{"formula": "Ga2O3Si", "sg": "P21", "xc": "DFT (r2SCAN)", "ρ_calc [g/cm^3]": 4.11, "signed distance to the hull of all other phases (positive above) [meV/atom]": 69, "crystal binding energy relative to isolated atoms [eV per atom]": 5.18, "D(EF) [per eV per atom]": 0.04}
{"formula": "MgP2Sn", "sg": "Pca21", "xc": "DFT (r2SCAN)", "ρ_calc [g/cm^3]": 3.41, "signed distance to the hull of all other phases (positive above) [meV/atom]": -8, "crystal binding energy relative to isolated atoms [eV per atom]": 3.35}
{"formula": "As2O5Zr", "sg": "P-1", "xc": "r2SCAN+rVV10", "ρ_calc [g/cm^3]": 4.71, "signed distance to the hull of all other phases (positive above) [meV/atom]": 43, "crystal binding energy relative to isolated atoms [eV per atom]": 5.49}
{"formula": "Bi6Ca5Cl6NiO12", "sg": "Amm2", "xc": "r2SCAN+rVV10", "ρ_calc [g/cm^3]": 5.91, "signed distance to the hull of all other phases (positive above) [meV/atom]": 34, "crystal binding energy relative to isolated atoms [eV per atom]": 4.55}
{"formula": "AlB4HO8", "sg": "Pmmn", "xc": "DFT (r2SCAN)", "ρ_calc [g/cm^3]": 3.43, "signed distance to the hull of all other phases (positive above) [meV/atom]": 75, "crystal binding energy relative to isolated atoms [eV per atom]": 6.28}
{"formula": "BiCr2Si", "sg": "P-1", "xc": "r2SCAN+rVV10", "ρ_calc [g/cm^3]": 7.76, "signed distance to the hull of all other phases (positive above) [meV/atom]": 100, "crystal binding energy relative to isolated atoms [eV per atom]": 3.78, "D(EF) [per eV per atom]": 0.53}
{"formula": "PdGeAs2", "sg": "P-3m1", "xc": "r2SCAN+rVV10", "ρ_calc [g/cm^3]": 7.21, "signed distance to the hull of all other phases (positive above) [meV/atom]": 315, "crystal binding energy relative to isolated atoms [eV per atom]": 3.61, "D(EF) [per eV per atom]": 0.44}
{"formula": "Fe2NbRu2Sn2Ti", "sg": "P-4m2", "xc": "DFT (r2SCAN)", "ρ_calc [g/cm^3]": 9.42, "signed distance to the hull of all other phases (positive above) [meV/atom]": 115, "crystal binding energy relative to isolated atoms [eV per atom]": 5.20, "D(EF) [per eV per atom]": 0.47}
{"formula": "B2O5Si", "sg": "P212121", "xc": "DFT (r2SCAN)", "ρ_calc [g/cm^3]": 2.78, "signed distance to the hull of all other phases (positive above) [meV/atom]": 82, "crystal binding energy relative to isolated atoms [eV per atom]": 6.51}
{"formula": "MoSr3Te5", "sg": "P63/mcm", "xc": "DFT (r2SCAN)", "ρ_calc [g/cm^3]": 5.87, "signed distance to the hull of all other phases (positive above) [meV/atom]": 184, "crystal binding energy relative to isolated atoms [eV per atom]": 3.76, "D(EF) [per eV per atom]": 0.06}
{"formula": "ZrTiCrMn2Ni", "sg": "Cm", "xc": "DFT (r2SCAN)", "ρ_calc [g/cm^3]": 6.69, "crystal binding energy relative to isolated atoms [eV per atom]": 4.33, "D(EF) [per eV per atom]": 0.804}
{"formula": "SnS6", "sg": "P-1", "xc": "r2SCAN+rVV10", "ρ_calc [g/cm^3]": 2.71, "signed distance to the hull of all other phases (positive above) [meV/atom]": 27, "crystal binding energy relative to isolated atoms [eV per atom]": 3.33}
{"formula": "LaCu2Au4", "sg": "Cmcm", "xc": "DFT (r2SCAN)", "ρ_calc [g/cm^3]": 13.55, "signed distance to the hull of all other phases (positive above) [meV/atom]": 36, "crystal binding energy relative to isolated atoms [eV per atom]": 4.08, "D(EF) [per eV per atom]": 0.42}
{"formula": "Mn3GaO6", "sg": "Ia-3", "xc": "r2SCAN+U", "ρ_calc [g/cm^3]": 5.29, "signed distance to the hull of all other phases (positive above) [meV/atom]": -6}
{"formula": "FeInO4Zn", "sg": "P2/m", "xc": "r2SCAN+U", "ρ_calc [g/cm^3]": 6.00, "signed distance to the hull of all other phases (positive above) [meV/atom]": 1}
{"formula": "CNScTi", "sg": "R3m", "xc": "DFT (r2SCAN)", "ρ_calc [g/cm^3]": 4.57, "signed distance to the hull of all other phases (positive above) [meV/atom]": 140, "crystal binding energy relative to isolated atoms [eV per atom]": 6.72, "D(EF) [per eV per atom]": 0.09}